Calculated properties

formula  system  theory  remark  result
SiF3-NHSiH3 + HF reaction in water (Si–N bond breaking, silicon nitride cluster model)  etchant at 1 mol/L, no additional explicit waters, associative path  LC-ωPBE-D3(BJ)/SMD//B3LYP-D4  this method missed its lab check; ωB97M-V's Si-N barriers are far below those from measured etch rates  overall free-energy barrier ΔG‡ (25 °C, largest climb from the reactants or any earlier minimum) 80.5 kJ/mol; base-10 logarithm of the per-bond Eyring rate in s⁻¹ at 25 °C and an etchant concentration of 1 mol L⁻¹ -1.3
Si-Ge bond breaking by HF2⁻(aq) in SiGe modeled as a Si(GeH3)(OH)2-GeH3 cluster  4 additional explicit water molecules, 1 M etchant, associative mechanism  PBE0-D3(BJ)/SMD//B3LYP-D4  this method missed its lab check; ωB97M-V's barriers for Ge and SiGe are far above those from measured etch rates  overall free-energy barrier ΔG‡ (25 °C, largest climb from the reactants or any earlier minimum) 46.8 kJ/mol; base-10 logarithm of the per-bond Eyring rate in s⁻¹ at 25 °C and an etchant concentration of 1 mol L⁻¹ 4.6
Ge-Ge bond of Ge(GeH3)2(OH)-GeH3, a cluster model of Ge, cleaved in water by acid hydrolysis with H3O⁺  direct reaction in 1 M etchant without forming an adduct, 3 extra explicit solvent waters  ωB97M-V/C-PCM//B3LYP-D4  this method missed its lab check; probably too high, as the hydronium must stay beside the bond; ωB97M-V's barriers for Ge and SiGe are far above those from measured etch rates  overall free-energy barrier ΔG‡ (25 °C, largest climb from the reactants or any earlier minimum) 184.7 kJ/mol; base-10 logarithm of the per-bond Eyring rate in s⁻¹ at 25 °C and an etchant concentration of 1 mol L⁻¹ -19.6
aqueous cleavage of the Si-O bond of Si(OH)2-O in the ring Si(OH)2O(SiH2O)2 (a cluster model of strained SiO2) by F⁻ with NH4⁺  3 additional explicit water molecules, 1 M preassociated etchant, associative pathway  ωB97M-V/C-PCM//B3LYP-D4  this method missed its lab check  overall free-energy barrier ΔG‡ (25 °C, largest climb from the reactants or any earlier minimum) 41.2 kJ/mol; log10(k_Eyring/s⁻¹) per bond at 25 °C with 1 mol/L pre-associated etchant 5.6
Si–Si bond rupture in aqueous medium with OH⁻ as the etching species (silicon represented by the cluster Si(OH)3–SiF3)  3 extra explicit H2O, [etchant] = 1 M, associative alternative to the lowest pathway found  PBE0-D3(BJ)/SMD//B3LYP-D4  this method missed its lab check  overall free-energy barrier ΔG‡ (25 °C, largest climb from the reactants or any earlier minimum) 66.5 kJ/mol
reaction of OH⁻(aq) with the low-k SiOCH model cluster Si(OH)3-CH3 that cleaves the Si–C bond  microsolvated with 1 extra H2O, 1 mol·L⁻¹ etchant, associative (via adduct)  r2SCAN-D4/SMD//B3LYP-D4  this method missed its lab check; B3LYP-D4 and ωB97M-V disagree, so the saddle may be misplaced; with so few waters the barrier may be far off  overall free-energy barrier ΔG‡ (25 °C, largest climb from the reactants or any earlier minimum) 112.6 kJ/mol; base-10 logarithm of the per-bond Eyring rate in s⁻¹ at 25 °C and an etchant concentration of 1 mol L⁻¹ -6.9
Ge-Si bond-breaking step in wet etching of SiGe (modeled by the Ge(SiH3)(OH)2-SiH3 cluster) by liquid water  +4 explicit H2O, pure H2O, direct, no adduct, not the lowest path found  ωB97M-V/SMD//B3LYP-D4  this method missed its lab check; ωB97M-V's barriers for Ge and SiGe are far above those from measured etch rates  overall free-energy barrier ΔG‡ (25 °C, largest climb from the reactants or any earlier minimum) 157.3 kJ/mol
Si–N bond cleavage in the silicon nitride cluster model Si(NH2)2(OH)-N(SiH3)2 by HF with H3PO4 in aqueous solution  3 additional explicit water molecules, 1 M preassociated etchant, associative pathway  ωB97M-V/C-PCM//B3LYP-D4  this method missed its lab check; probably overstates the barrier, as another protonated group would leave first; ωB97M-V's Si-N barriers are far below those from measured etch rates  overall free-energy barrier ΔG‡ (25 °C, largest climb from the reactants or any earlier minimum) 58.4 kJ/mol; log10(k_Eyring/s⁻¹) per bond at 25 °C with 1 mol/L pre-associated etchant 2.6
the aqueous cleavage of the Ge-O bond of Ge(OH)3-OSiH3 (a cluster model of SiGe's oxide) by H3PO4  1 further explicit water, etchant at 1 mol/L, associative path  ωB97M-V/SMD//B3LYP-D4  this method missed its lab check  overall free-energy barrier ΔG‡ (25 °C, largest climb from the reactants or any earlier minimum) 41.9 kJ/mol; base-10 logarithm of the per-bond Eyring rate in s⁻¹ at 25 °C and an etchant concentration of 1 mol L⁻¹ 5.5; log10 of the bimolecular Eyring rate constant per bond (L mol⁻¹ s⁻¹, 25 °C, dilute limit) 5.5
the aqueous cleavage of the Si-N bond of SiF3-N(SiH3)2 (a cluster model of silicon nitride) by HF with H3PO4  3 further explicit waters, etchant at 1 mol/L, its parts already together, associative path  ωB97M-V/SMD//B3LYP-D4  this method missed its lab check; another of the molecules may react from a side branch more easily; ωB97M-V's Si-N barriers are far below those from measured etch rates  overall free-energy barrier ΔG‡ (25 °C, largest climb from the reactants or any earlier minimum) 31.6 kJ/mol; log10(k_Eyring/s⁻¹) per bond at 25 °C with 1 mol/L pre-associated etchant 7.2
breaking of the Mo-O bond in a cluster model of MoO3, MoO2(OH)-OMoO2OH, on reaction with H3PO4 in the aqueous phase  plus 3 explicit H2O, etchant conc. 1 M, route beginning with attachment of the incoming group to the metal  ωB97M-V/SMD//B3LYP-D4  this method missed its lab check; the metal has fewer neighbors than in many solids, so may react far more easily than its film; the metal may hold too few waters; ωB97M-V's barriers on metals are below measured ones; forms with a further bridge, which can be much lower, were left out  overall free-energy barrier ΔG‡ (25 °C, largest climb from the reactants or any earlier minimum) 35.7 kJ/mol; base-10 logarithm of the per-bond Eyring rate in s⁻¹ at 25 °C and an etchant concentration of 1 mol L⁻¹ 6.5
In-N bond breaking by F⁻(aq) in InN modeled as an InCl2(H2O)-NHIn(OH)2(H2O) cluster  plus 3 explicit H2O, etchant conc. 1 M, route beginning with attachment of the incoming group to the metal  LC-ωPBE-D3(BJ)/SMD//B3LYP-D4  this method missed its lab check; the metal has fewer neighbors than in many solids, so may react far more easily than its film; the metal may hold too few waters; ωB97M-V's barriers on metals are below measured ones; forms with a further bridge, which can be much lower, were left out  overall free-energy barrier ΔG‡ (25 °C, largest climb from the reactants or any earlier minimum) 73.7 kJ/mol; base-10 logarithm of the per-bond Eyring rate in s⁻¹ at 25 °C and an etchant concentration of 1 mol L⁻¹ -0.1
oxidation of the Si-H bond of Si(SiH3)2(OH)-H by H2O2 in HF-containing aqueous solution, Si(SiH3)2(OH)-H modelling Si  microsolvated by 3 additional waters, 1 M etchant with its components preassociated, oxidation via a stepwise route  r2SCAN-D4/SMD//B3LYP-D4  this method missed its lab check  overall free-energy barrier ΔG‡ (25 °C, largest climb from the reactants or any earlier minimum) 63.4 kJ/mol; log10(k_Eyring/s⁻¹) per bond at 25 °C with 1 mol/L pre-associated etchant 1.7
aqueous-phase Si–C scission by NH2O⁻ in the Si(OH)2F-CH2SiH3 cluster model of SiC or SiCO  3 additional explicit water molecules, 1 M etchant, associative mechanism  r2SCAN-D4/SMD//B3LYP-D4  this method missed its lab check; B3LYP-D4 and ωB97M-V disagree, so the saddle may be misplaced  overall free-energy barrier ΔG‡ (25 °C, largest climb from the reactants or any earlier minimum) 133.4 kJ/mol; base-10 logarithm of the per-bond Eyring rate in s⁻¹ at 25 °C and an etchant concentration of 1 mol L⁻¹ -10.6
Si-Si bond oxidation step in aqueous H2SO5 for Si(OH)F-Si on a (100)-like edge of a ten-atom cage cluster cut from bulk Si and terminated with H  microsolvated by 3 additional waters, 1 M etchant with its components preassociated, oxidation via a stepwise route  ωB97M-V/SMD//B3LYP-D4  this method missed its lab check; a lower path may exist  overall free-energy barrier ΔG‡ (25 °C, largest climb from the reactants or any earlier minimum) 70.2 kJ/mol; log10(k_Eyring/s⁻¹) per bond at 25 °C with 1 mol/L pre-associated etchant 0.5
H2O2/HCl oxidation of the Ge-H bond in the SiGe cluster model GeH2(SiH3)-H, in water  one-step oxidation by 1 molar preassociated etchant with 3 added explicit waters  ωB97M-V/SMD//B3LYP-D4  this method missed its lab check; B3LYP-D4 and ωB97M-V disagree, so the saddle may be misplaced; probably too high, as this functional overestimates saddles with a long O-O bond; ωB97M-V's barriers for Ge and SiGe are far above those from measured etch rates  overall free-energy barrier ΔG‡ (25 °C, largest climb from the reactants or any earlier minimum) 129.7 kJ/mol; log10(k_Eyring/s⁻¹) per bond at 25 °C with 1 mol/L pre-associated etchant -9.9
Mo-O bond breaking by HF2⁻(aq) in MoO3 modeled as a MoO2(OH)-OMoO2OH cluster  no further explicit waters, etchant at 1 mol/L, an alternative to the lowest path found, a path on which the metal first binds the new group  ωB97M-V/SMD//B3LYP-D4  this method missed its lab check; the metal has fewer neighbors than in many solids, so may react far more easily than its film; the metal may hold too few waters; with so few waters the barrier may be far off; ωB97M-V's barriers on metals are below measured ones; forms with a further bridge, which can be much lower, were left out  overall free-energy barrier ΔG‡ (25 °C, largest climb from the reactants or any earlier minimum) 33.4 kJ/mol
aq. Br2 oxidation of Cd(OH)(H2O)2-TeH (Cd-Te bond, CdTe cluster model)  pathway other than the lowest located, oxidation via two or more elementary steps, 3 additional waters treated explicitly, 1 molar etchant  LC-ωPBE-D3(BJ)/SMD//B3LYP-D4  this method missed its lab check; rough, as a constrained structure stands in for a saddle; the vibrations don't confirm a saddle; the metal has fewer neighbors than in many solids, so may react far more easily than its film; the metal may hold too few waters; ωB97M-V's barriers on metals are below measured ones  overall free-energy barrier ΔG‡ (25 °C, largest climb from the reactants or any earlier minimum) 12.6 kJ/mol
cleavage of the Zr–O bond of Zr(OSiH3)2(OH)–OSiH3, a molecular model of zirconium silicate, by HF together with H3O⁺ in water  3 further explicit waters, etchant at 1 mol/L, its parts already together, a second alternative to the lowest path found, a path on which the metal first binds the new group  ωB97M-V/C-PCM//B3LYP-D4  this method missed its lab check; the vibrations don't confirm a saddle; the metal has fewer neighbors than in many solids, so may react far more easily than its film; the metal may hold too few waters; ωB97M-V's barriers on metals are below measured ones; forms with a further bridge, which can be much lower, were left out  overall free-energy barrier ΔG‡ (25 °C, largest climb from the reactants or any earlier minimum) 56.9 kJ/mol
aqueous-phase germanium–silicon bond oxidation of Ge(SiH3)3-SiH3 (a model cluster for SiGe) with H2O2 as the oxidant and F⁻ present  3 more H2O in the explicit shell, preassociated etchant at 1 mol/L, alternative to the lowest route, oxidation via several elementary steps  ωB97M-V/SMD//B3LYP-D4  this method missed its lab check; rough, as a constrained structure stands in for a saddle; ωB97M-V's barriers for Ge and SiGe are far above those from measured etch rates  overall free-energy barrier ΔG‡ (25 °C, largest climb from the reactants or any earlier minimum) 86.3 kJ/mol
Si-O bond cleavage in Si(C6H5)(OH)2-OSiH3 by OH⁻ in water (cluster model of a low-k film or silane monolayer)  3 additional explicit water molecules, 1 M etchant, associative mechanism  PBE0-D3(BJ)/SMD//B3LYP-D4  this method missed its lab check  overall free-energy barrier ΔG‡ (25 °C, largest climb from the reactants or any earlier minimum) 49.8 kJ/mol; base-10 logarithm of the per-bond Eyring rate in s⁻¹ at 25 °C and an etchant concentration of 1 mol L⁻¹ 4.1
breaking of the Sn-O bond in a cluster model of SnO2, SnF3-OSn(OH)3, on reaction with HCl in the aqueous phase  via initial addition of the incoming ligand to the metal, 1 M etchant as a preformed complex, 3 added explicit waters  r2SCAN-D4/SMD//B3LYP-D4  this method missed its lab check; the metal has fewer neighbors than in many solids, so may react far more easily than its film; the metal may hold too few waters; ωB97M-V's barriers on metals are below measured ones; forms with a further bridge, which can be much lower, were left out  overall free-energy barrier ΔG‡ (25 °C, largest climb from the reactants or any earlier minimum) 67.9 kJ/mol; log10(k_Eyring/s⁻¹) per bond at 25 °C with 1 mol/L pre-associated etchant 0.9
inter-triangle Si-O bond of SiF-O at a corner of prism Si6O9 (other corners H, modelling SiO2), cleaved by HF in water  3 additional explicit water molecules, 1 M etchant, associative mechanism  LC-ωPBE-D3(BJ)/SMD//B3LYP-D4  this method missed its lab check  overall free-energy barrier ΔG‡ (25 °C, largest climb from the reactants or any earlier minimum) 51.0 kJ/mol; base-10 logarithm of the per-bond Eyring rate in s⁻¹ at 25 °C and an etchant concentration of 1 mol L⁻¹ 3.9
breaking of the Si-O bond in a cluster model of SiO2, SiF3-OSiH3, on reaction with NH3 in the aqueous phase  3 additional explicit water molecules, 1 M etchant, associative mechanism  PBE0-D3(BJ)/SMD//B3LYP-D4  this method missed its lab check; another of the molecules may react from a side branch more easily  overall free-energy barrier ΔG‡ (25 °C, largest climb from the reactants or any earlier minimum) 42.6 kJ/mol; base-10 logarithm of the per-bond Eyring rate in s⁻¹ at 25 °C and an etchant concentration of 1 mol L⁻¹ 5.3